| Compound | Space group | Case | Method | Result |
|---|---|---|---|---|
| CaTaN₂ | P6₃/mmc | - | DFT (r2SCAN) | bulk modulus 218 GPa |
| CrRu₁₁AlGe₁₁ | P3 | (112̄2)-oriented surface | DFT (r2SCAN) | surface energy 2.01 J/m2 |
| MoReSi₃ | I4mm | - | DFT (r2SCAN) | volume 13.2 Å³/atom |
| LiMgScNb6O11 | P3m1 | - | DFT (r2SCAN) | shear modulus 90 GPa; Young's modulus 231 GPa |